First-principles data

* TaN (P6̄2m), Ag in solid solution, element-rich limits at μi = μi(pure element) or where a vacancy formation energy reaches zero, other compounds neglected: PBEsol on r²SCAN geometries (remark: the same calculation in r2SCAN missed its lab check; may not be converged with the cell's size; this route is in doubt) activation energy for Ta-vacancy-mediated diffusion at equilibrium under Ta-rich conditions, referenced to the most stable site 7.13 eV, N-rich equilibrium activation enthalpy of diffusion via V_Ta, with its most stable site as the zero of energy 4.44 eV
* Ta₂N (P3̄1m), Sb in solid solution, element-rich limits at μi = μi(pure element) or where a vacancy formation energy reaches zero, other compounds neglected: DFT-r2SCAN (remark: this method missed its lab check; this route is in doubt) activation energy for Ta-vacancy-mediated diffusion at equilibrium under Ta-rich conditions, referenced to the most stable site 5.41 eV, N-rich equilibrium activation enthalpy of diffusion via V_Ta, with its most stable site as the zero of energy 3.86 eV